Simulation summary

Calculations on cubic CdSe (110)/tetragonal Ba2OTe (001) with r²SCAN+rVV10 with HSE06 band edges yield a valence band offset E_v(CdSe) − E_v(Ba2OTe) of -0.190 eV and a conduction band offset E_c(CdSe) − E_c(Ba2OTe) of -1.22 eV.
With r²SCAN+rVV10, we obtain for the orthorhombic perovskite-structured LaScO3 (001)–Co (0001) interface (remark: this method failed a lab check: a work of adhesion's change between two substrates) a work of separation of 1.51 J/m2, a W_ad (capped at 2γ_metal) of 1.51 J/m2 and an angle of contact of 114 deg.
Calculations on P63mc InN(0001)A on P-3m1 HfS2(0001) with r²SCAN+rVV10 with HSE06 band edges yield a valence band offset E_v(InN) − E_v(HfS2) of -0.324 eV and a conduction band offset E_c(InN) − E_c(HfS2) of -1.49 eV.
Calculations on R-3m Ba2NF(10-14) on Pm-3m SrTiO3(100) with r²SCAN+rVV10 with HSE06 band edges yield a valence band offset E_v(Ba2NF) − E_v(SrTiO3) of 1.67 eV and a conduction band offset E_c(Ba2NF) − E_c(SrTiO3) of 0.171 eV.